Calculated properties

| Crystal | Symmetry | measured | Functional | Result |
|---|---|---|---|---|
| Y3Zn2Al | P4/mmm | - | DFT-PBEsol | C33 91.29 GPa; C44 59.88 GPa; Poisson's ratio (Voigt–Reuss–Hill average) 0.269; polycrystalline longitudinal elastic wave velocity vl 4.702 km s⁻¹; vt (polycrystal) 2.645 km s⁻¹; Debye temperature ΘD from the average sound velocity 312.1 K |
| Ta8Si3Ge | P422 | - | DFT-PBEsol | C33 324.1 GPa; C44 135.2 GPa; Poisson's ratio (Voigt–Reuss–Hill average) 0.288; polycrystalline longitudinal elastic wave velocity vl 5.178 km s⁻¹; vt (polycrystal) 2.827 km s⁻¹; Debye temperature ΘD from the average sound velocity 372.6 K |
| Ca3Ag2 | P-3m1 | - | DFT-PBEsol | C33 48.78 GPa; C44 15.00 GPa; Drude ħω_p (rms average over x, y and z) 3.841 eV; intraband plasma energy for polarisation parallel to the basal plane 3.712 eV; Drude ħω_p (c-axis component) 4.086 eV; orientation-averaged ρλ product 15.86 10⁻¹⁶ Ω m² |
| Pd5InGe | P4/mmm | - | DFT-PBEsol | C33 231.2 GPa; C44 70.93 GPa; Poisson's ratio (Voigt–Reuss–Hill average) 0.344; polycrystalline longitudinal elastic wave velocity vl 4.804 km s⁻¹; vt (polycrystal) 2.343 km s⁻¹; Debye temperature ΘD from the average sound velocity 312.4 K |
| AgCuCdPbSe4 | I-4 | - | DFT-PBEsol | C33 62.76 GPa; C44 20.82 GPa; Poisson's ratio (Voigt–Reuss–Hill average) 0.380; polycrystalline longitudinal elastic wave velocity vl 3.409 km s⁻¹; vt (polycrystal) 1.500 km s⁻¹; Debye temperature ΘD from the average sound velocity 169.5 K |
| Cu2La2Sb2N | I4/mmm | - | DFT-PBEsol | C33 109.5 GPa; C44 19.38 GPa; Poisson's ratio (Voigt–Reuss–Hill average) 0.344 |
| BeAg2SnSe4 | I-42m | - | DFT-PBEsol | C33 87.16 GPa; C44 24.12 GPa; Poisson's ratio (Voigt–Reuss–Hill average) 0.360; polycrystalline longitudinal elastic wave velocity vl 3.816 km s⁻¹; vt (polycrystal) 1.783 km s⁻¹; Debye temperature ΘD from the average sound velocity 207.7 K |
| Sr4ZnTl | P4/mmm | - | hybrid DFT (HSE06) | C33 29.74 GPa; C44 14.00 GPa; Poisson's ratio (Voigt–Reuss–Hill average) 0.180; polycrystalline longitudinal elastic wave velocity vl 2.966 km s⁻¹; vt (polycrystal) 1.854 km s⁻¹; Debye temperature ΘD from the average sound velocity 177.4 K |
| SrScSb | I4/mmm | - | SG4 | C33 88.35 GPa; C44 24.61 GPa; Poisson's ratio (Voigt–Reuss–Hill average) 0.250; polycrystalline longitudinal elastic wave velocity vl 4.202 km s⁻¹; vt (polycrystal) 2.427 km s⁻¹; Debye temperature ΘD from the average sound velocity 259.9 K |
| Zr3AlC2N2 | P3m1 | - | DFT-PBEsol | C33 436.8 GPa; C44 123.1 GPa; Poisson's ratio (Voigt–Reuss–Hill average) 0.356 |
| CaSc2ZrO6 | R-3 | - | DFT-PBEsol | C33 127.3 GPa; C44 36.26 GPa; Poisson's ratio (Voigt–Reuss–Hill average) 0.260; polycrystalline longitudinal elastic wave velocity vl 7.086 km s⁻¹; vt (polycrystal) 4.034 km s⁻¹; Debye temperature ΘD from the average sound velocity 555.6 K |
| Ba4LiZn | P4/mmm | - | hybrid DFT (HSE06) | C33 19.12 GPa; C44 8.85 GPa; Poisson's ratio (Voigt–Reuss–Hill average) 0.228; polycrystalline longitudinal elastic wave velocity vl 2.408 km s⁻¹; vt (polycrystal) 1.429 km s⁻¹; Debye temperature ΘD from the average sound velocity 129.6 K |
| Sr2Pt2GaGe | P4mm | - | DFT-PBEsol | C33 62.54 GPa; C44 24.01 GPa; Poisson's ratio (Voigt–Reuss–Hill average) 0.322; polycrystalline longitudinal elastic wave velocity vl 2.888 km s⁻¹; vt (polycrystal) 1.480 km s⁻¹; Debye temperature ΘD from the average sound velocity 172.5 K |
| Sc2P | P4/nmm | - | hybrid DFT (HSE06) | C33 248.7 GPa; C44 72.54 GPa; Poisson's ratio (Voigt–Reuss–Hill average) 0.203; polycrystalline longitudinal elastic wave velocity vl 7.406 km s⁻¹; vt (polycrystal) 4.521 km s⁻¹; Debye temperature ΘD from the average sound velocity 562.7 K |
| Ir2PdSi2 | P4/mbm | - | DFT-PBEsol | C33 515.0 GPa; C44 61.95 GPa; Poisson's ratio (Voigt–Reuss–Hill average) 0.362; polycrystalline longitudinal elastic wave velocity vl 5.221 km s⁻¹; vt (polycrystal) 2.428 km s⁻¹; Debye temperature ΘD from the average sound velocity 341.3 K |
| RuWP2 | P63/mmc | - | hybrid DFT (HSE06) | C33 507.1 GPa; C44 170.8 GPa; Poisson's ratio (Voigt–Reuss–Hill average) 0.317; polycrystalline longitudinal elastic wave velocity vl 6.202 km s⁻¹; vt (polycrystal) 3.209 km s⁻¹; Debye temperature ΘD from the average sound velocity 443.1 K |
| LaRu2Ga2 | I4/mmm | - | hybrid DFT (HSE06) | C33 153.8 GPa; C44 14.80 GPa; Poisson's ratio (Voigt–Reuss–Hill average) 0.362; polycrystalline longitudinal elastic wave velocity vl 4.036 km s⁻¹; vt (polycrystal) 1.875 km s⁻¹; Debye temperature ΘD from the average sound velocity 235.8 K |
| LaHfNi | P4/nmm | - | DFT-PBEsol | C33 134.9 GPa; C44 17.60 GPa; Drude ħω_p (rms average over x, y and z) 4.621 eV; intraband plasma energy for polarisation parallel to the basal plane 4.325 eV; Drude ħω_p (c-axis component) 5.162 eV; orientation-averaged ρλ product 11.17 10⁻¹⁶ Ω m² |
| ScAl2B6 | P6/mmm | - | hybrid DFT (HSE06) | C33 394.7 GPa; C44 91.23 GPa; Poisson's ratio (Voigt–Reuss–Hill average) 0.191; polycrystalline longitudinal elastic wave velocity vl 10.96 km s⁻¹; vt (polycrystal) 6.776 km s⁻¹; Debye temperature ΘD from the average sound velocity 1074 K |
| Ti4IrAg | P4/mmm | - | DFT-PBEsol | C33 178.8 GPa; C44 95.99 GPa; Poisson's ratio (Voigt–Reuss–Hill average) 0.293; polycrystalline longitudinal elastic wave velocity vl 5.400 km s⁻¹; vt (polycrystal) 2.920 km s⁻¹; Debye temperature ΘD from the average sound velocity 385.9 K |
| CaOs2As2 | I4/mmm | - | DFT-PBEsol | C33 149.2 GPa; C44 44.51 GPa; Drude ħω_p (rms average over x, y and z) 3.565 eV; intraband plasma energy for polarisation parallel to the basal plane 3.136 eV; Drude ħω_p (c-axis component) 4.297 eV; orientation-averaged ρλ product 20.89 10⁻¹⁶ Ω m² |
| Ti3Cu2Al | P4/mmm | - | DFT-PBEsol | C33 190.5 GPa; C44 95.93 GPa; Drude ħω_p (rms average over x, y and z) 4.410 eV; intraband plasma energy for polarisation parallel to the basal plane 4.823 eV; Drude ħω_p (c-axis component) 3.438 eV; orientation-averaged ρλ product 9.421 10⁻¹⁶ Ω m² |
| TiW2Nb3C3 | R3 | - | DFT-PBEsol | C33 477.0 GPa; C44 103.2 GPa; Poisson's ratio (Voigt–Reuss–Hill average) 0.282; polycrystalline longitudinal elastic wave velocity vl 6.449 km s⁻¹; vt (polycrystal) 3.555 km s⁻¹; Debye temperature ΘD from the average sound velocity 501.1 K |
| CdGa2S4 | P-42m | CdGa2S4 (phase not stated): Debye temperature 373 K (80 K, calorimetric, effective value from heat capacity at the stated temperature) | N12 | C33 66.13 GPa; C44 28.11 GPa; Poisson's ratio (Voigt–Reuss–Hill average) 0.282; polycrystalline longitudinal elastic wave velocity vl 4.503 km s⁻¹; vt (polycrystal) 2.482 km s⁻¹; Debye temperature ΘD from the average sound velocity 292.9 K |
| Pd2CuSn4 | R-3m | - | hybrid DFT (HSE06) | C33 143.2 GPa; C44 42.77 GPa; Poisson's ratio (Voigt–Reuss–Hill average) 0.328; polycrystalline longitudinal elastic wave velocity vl 3.964 km s⁻¹; vt (polycrystal) 2.005 km s⁻¹; Debye temperature ΘD from the average sound velocity 243.3 K |
| RbAu3Te2 | P-3m1 | - | DFT-PBEsol | C33 12.11 GPa; C44 15.31 GPa; Poisson's ratio (Voigt–Reuss–Hill average) 0.298; polycrystalline longitudinal elastic wave velocity vl 1.668 km s⁻¹; vt (polycrystal) 0.895 km s⁻¹; Debye temperature ΘD from the average sound velocity 93.77 K |
| Nb7Au | P4/mmm | - | hybrid DFT (HSE06) | C33 315.2 GPa; C44 64.09 GPa; Poisson's ratio (Voigt–Reuss–Hill average) 0.347; polycrystalline longitudinal elastic wave velocity vl 5.275 km s⁻¹; vt (polycrystal) 2.553 km s⁻¹; Debye temperature ΘD from the average sound velocity 327.6 K |
| CdPbTeO6 | P312 | - | DFT-PBEsol | C33 114.5 GPa; C44 27.82 GPa; Poisson's ratio (Voigt–Reuss–Hill average) 0.342; polycrystalline longitudinal elastic wave velocity vl 4.635 km s⁻¹; vt (polycrystal) 2.271 km s⁻¹; Debye temperature ΘD from the average sound velocity 319.1 K |
| AlGa3S4F4 | P3m1 | - | rVV10 | C33 40.94 GPa; C44 11.51 GPa; Γ-point frequency of the computational cell's topmost phonon branch 775.1 1/cm; mixing energy relative to GaSF and AlSF in the P3m1 structure 0.852 meV atom⁻¹; Poisson's ratio (Voigt–Reuss–Hill average) 0.280 |
| LuTi2Al4 | I4/mmm | - | DFT-PBEsol | C33 163.0 GPa; C44 76.02 GPa; Γ-point frequency of the computational cell's topmost phonon branch 375.6 1/cm; Poisson's ratio (Voigt–Reuss–Hill average) 0.231; polycrystalline longitudinal elastic wave velocity vl 6.138 km s⁻¹; vt (polycrystal) 3.631 km s⁻¹ |
| MgSrCu2 | P63/mmc | - | DFT-PBEsol | C33 60.31 GPa; C44 16.00 GPa; Poisson's ratio (Voigt–Reuss–Hill average) 0.318; polycrystalline longitudinal elastic wave velocity vl 3.872 km s⁻¹; vt (polycrystal) 2.002 km s⁻¹; Debye temperature ΘD from the average sound velocity 236.9 K |
| CoPtSi4 | R-3m | - | hybrid DFT (HSE06) | C33 260.3 GPa; C44 56.91 GPa; Poisson's ratio (Voigt–Reuss–Hill average) 0.366; polycrystalline longitudinal elastic wave velocity vl 5.950 km s⁻¹; vt (polycrystal) 2.738 km s⁻¹; Debye temperature ΘD from the average sound velocity 381.1 K |